Simulation summary

1. amorphous HfO2 with 6.7×10¹⁴ OH/cm², reaction O-H* + ZnEt2 → O-ZnEt* + C2H6 (ZnEt2 = diethylzinc) at a full inhibitor layer of (dimethylamino)trimethylsilane (bound by SiMe3(NMe2) + H* → SiC3H9* + C2H7N; 2.5 per nm²), less one molecule per cell,, supercell area 1.19 nm², p_gas = 10 Pa: transition-state theory on HSE06-D3(BJ)//r²SCAN+rVV10 (remark: not checked against measurements; one patch of a glass that a learned potential made; with estimated vibrations) log10 of the net turnover frequency in s⁻¹ at 150 °C, neglecting competing reactions 4.4, log10 of the net turnover frequency in s⁻¹ at 250 °C, neglecting competing reactions 4.3, log10 of the net turnover frequency in s⁻¹ at 350 °C, neglecting competing reactions 4.3
2. TiN(100) (clean surface), reaction [C6H6N]* + TiI4 → I* + [C6H6N]TiI3* at a full inhibitor layer of aniline (bound by aniline → C6H6N* + ½ H2; 4.5 per nm²), supercell area 1.78 nm², p_gas = 10 Pa: transition-state theory on optB88-vdW//r²SCAN+rVV10 (remark: not checked against measurements; a higher saddle may lie on the way; a product has no bond to the surface, and might desorb; from a constrained structure, not a true saddle; other bonds change too; with estimated vibrations) log10 kr (reverse reaction, kr in s⁻¹) at 400 °C -0.2
3. bare tungsten(110), HfI4 adsorbed on a full inhibitor layer of aniline (bound by aniline → C6H6N* + ½ H2; 2.7 per nm²), less one molecule per cell,, supercell area 1.48 nm², p_gas = 10 Pa: transition-state theory on r²SCAN+rVV10 (remark: not checked against measurements; with estimated vibrations) log10 of the equilibrium fractional coverage of the molecular (non-dissociated) precursor state at 250 °C, ignoring its reactions 0.0
4. bare Ru(0001), bis(cyclopentadienyl)dimethylhafnium adsorbed on a full inhibitor layer of butanal (bound by butanal → C4H7O* + ½ H2; 3.8 per nm²), less one molecule per cell,, 1.57 nm² cell, gas at 10 Pa: transition-state theory on optB88-vdW//r²SCAN+rVV10 (remark: not checked against measurements; the inhibitors move aside, over an unknown barrier; with estimated vibrations) log10 of the equilibrium fractional coverage of the molecular (non-dissociated) precursor state at 250 °C, ignoring its reactions -4.5
5. NiAl(110) (clean surface), inhibitor layer of butanethiol (bound by BuSH → C4H9S* + ½ H2), 1.1 molecules per nm² in a 0.92 nm² surface cell: r²SCAN+rVV10 fraction of the surface shadowed by the molecules' van der Waals spheres 0.32, maximum pinhole diameter 5.7 Å, mean vertical distance from the surface to the molecules' topmost atoms 4.9 Å
6. Si(100)-(2×1), with one H on each dimer atom, carrying the product of Si-H* + MoCp2H2 → Si-MoH2(C5H5)* + CpH, H2 adsorbed, supercell area 1.18 nm², p_gas = 10 Pa: transition-state theory on HSE06-D3(BJ)//r²SCAN+rVV10 (remark: not checked against measurements; the precursor's own reaction is doubtful) log10 of the equilibrium fractional coverage of the molecular (non-dissociated) precursor state at 250 °C, ignoring its reactions -6.3
7. amorphous Si3N4 with 4.3 NH2 and 4.3 NH per nm², reaction [C8H17O3P]H* + HfCl4 → [C8H17O3P]HfCl3* + HCl at a full inhibitor layer of octylphosphonic acid (bound by OctPO3H2 + NH2* → PC8H18O3* + NH3; 4.3 per nm²), 1.16 nm² cell, gas at 10 Pa: transition-state theory on rev-vdW-DF2//r²SCAN+rVV10 (remark: not checked against measurements; from a constrained structure, not a true saddle; its edge-sharing tetrahedra may be unusually reactive; one patch of a glass that a learned potential made; the slab has a lower form; the top may be a constrained point on the way into the layer; with estimated vibrations) Arrhenius activation energy referenced to the adsorbed state at 250 °C 1.74 eV, log k (base 10, k in s⁻¹) for the surface reaction from the adsorbed state at 250 °C -5.6, log10 of the reactive sticking coefficient at 250 °C -20.1
8. amorphous SiO2 with 4.1×10¹⁴ OH/cm², MoCl5 adsorbed on a full inhibitor layer of benzoic acid (bound by PhCOOH + OH* → C7H5O2* + H2O; 3.4 per nm²), supercell area 1.45 nm², p_gas = 10 Pa: transition-state theory on optB88-vdW//r²SCAN+rVV10 (remark: not checked against measurements; one patch of a glass that a learned potential made; the slab has a lower form; with estimated vibrations) log10 of the equilibrium fractional coverage of the molecular (non-dissociated) precursor state at 400 °C, ignoring its reactions -6.9
9. bare copper(111), reaction [C2H4S2]H* + HfCl4 → [C2H4S2]HfCl3* + HCl at a full inhibitor layer of 1,2-ethanedithiol (bound by ethanedithiol → C2H5S2* + ½ H2; 6.1 per nm²), 1.48 nm² surface unit cell: r²SCAN+rVV10 (remark: not checked against measurements; an unconfirmed saddle) transition-state energy referenced to the reactants at infinite separation 0.16 eV, Ea from the adsorbed state 0.88 eV
10. amorphous Al2O3 with 7.2 OH per nm², reaction C10H23OSi* + H2 → C10H24OSi + H* at a full inhibitor layer of (dimethylamino)dimethyl(octyl)silane (bound by SiMe2(nOct)(NMe2) + H* → SiC10H23* + C2H7N; 2.7 per nm²), 1.11 nm² cell, gas at 10 Pa: transition-state theory on optB88-vdW//r²SCAN+rVV10 (remark: r2SCAN+rVV10 missed its lab check on layers' densities and losses; crowded by its periodic images; includes a surface proton's move; one patch of a glass that a learned potential made; the loss may only thin the layer; the slab has a lower form) log10 of the net turnover frequency in s⁻¹ at 150 °C, neglecting competing reactions -25.7, log10 of the net turnover frequency in s⁻¹ at 250 °C, neglecting competing reactions -18.7, log10 of the net turnover frequency in s⁻¹ at 350 °C, neglecting competing reactions -13.9, log10 of the net turnover frequency in s⁻¹ at 450 °C, neglecting competing reactions -10.6
11. bare molybdenum(110), reaction MoO2Cl2 → MoO2Cl2* (between the inhibitors) at a full inhibitor layer of butanethiol (bound by BuSH → C4H9S* + ½ H2; 5.9 per nm²), less one molecule per cell,, supercell area 1.54 nm², p_gas = 10 Pa: transition-state theory on rev-vdW-DF2//r²SCAN+rVV10 (remark: not checked against measurements; from a constrained structure, not a true saddle; the adsorbed precursor is ionized, so this holds only at about one per cell; the top may be a constrained point on the way into the layer; with estimated vibrations) log k (base 10, k in s⁻¹) for the surface reaction from the adsorbed state at 400 °C 9.3
12. (0001)-oriented hexagonal La2O3 with a hydroxyl-terminated surface carrying 10.0 OH sites per nm², reaction O-H* + RuO4 → O-RuO3(OH)*, supercell area 1.20 nm², p_gas = 10 Pa: transition-state theory on HSE06-D3(BJ)//r²SCAN+rVV10 (remark: r2SCAN+rVV10 missed its lab check on sticking probabilities; an electron probably moves on adsorption; its electronic state is in doubt; the product can fall back, so it assumes a further step that takes 1 s; the slab has a lower form; the surface has many forms, and lower ones may exist; with estimated vibrations) log10 of the net turnover frequency in s⁻¹ at 150 °C, neglecting competing reactions -9.0, log10 of the net turnover frequency in s⁻¹ at 250 °C, neglecting competing reactions -9.9, log10 of the net turnover frequency in s⁻¹ at 350 °C, neglecting competing reactions -10.4, log10 of the net turnover frequency in s⁻¹ at 450 °C, neglecting competing reactions -10.8
13. amorphous MoO3 (OH coverage 4.1 nm⁻²) as native molybdenum oxide, functionalized via O-H* + MoOF4 → O-MoOF3* + HF, reaction MoOF3* + H2 → MoHOF2* + HF, supercell area 1.46 nm², p_gas = 10 Pa: transition-state theory on ωB97M-V//r²SCAN+rVV10 (remark: not checked against measurements; from a constrained structure, not a true saddle; one patch of a glass that a learned potential made; the precursor's own reaction is doubtful; with estimated vibrations) log10 of the net turnover frequency in s⁻¹ at 150 °C, neglecting competing reactions -13.9, log10 of the net turnover frequency in s⁻¹ at 250 °C, neglecting competing reactions -10.5, log10 of the net turnover frequency in s⁻¹ at 350 °C, neglecting competing reactions -8.2, log10 of the net turnover frequency in s⁻¹ at 450 °C, neglecting competing reactions -6.5
14. hydroxylated monoclinic ZrO2(-111), with 4.5 bridging OH per nm², carrying the product of O-H* + Mo(NtBu)2(NMe2)2 → O-Mo(NtBu)2(NMe2)* + HNMe2, H2 adsorbed, 1.33 nm² surface unit cell: r²SCAN+rVV10 closest H···H contact between the adsorbed molecule and the surface 2.15 Å, Bader net charge of the adsorbate 0.00 e
15. amorphous Ta2O5 with 4.7 OH/nm² after O-H* + Mo(C6H6)2 → O-Mo(C6H6)(C6H6·H)*, reaction Mo(C6H6)(C6H6·H)* + H2 → Mo(C6H6·H)(H2)* + C6H6 (with the co-reactant's H-H bond parted), supercell area 1.27 nm², p_gas = 10 Pa: transition-state theory on optB88-vdW//r²SCAN+rVV10 (remark: not checked against measurements; a lower path may exist; from a constrained structure, not a true saddle; one patch of a glass that a learned potential made; the slab has a lower form; with estimated vibrations) Arrhenius activation energy referenced to the adsorbed state at 250 °C 0.98 eV, log k (base 10, k in s⁻¹) for the surface reaction from the adsorbed state at 250 °C 2.1, log10 of the reactive sticking coefficient at 250 °C -10.4